Computed values

Within r²SCAN, the complex formed by a substitutional Zr impurity at the Hf site and a substitutional Zr impurity at the Hf site in monoclinic HfO<sub>2</sub> (charge 0) (remark: such values missed their lab check, which had only other elements) is found to have an initial-state Hf 4f core-level binding-energy shift relative to the perfect crystal, averaged over 2 atoms 5.0 Å from the defect center of -0.01 eV.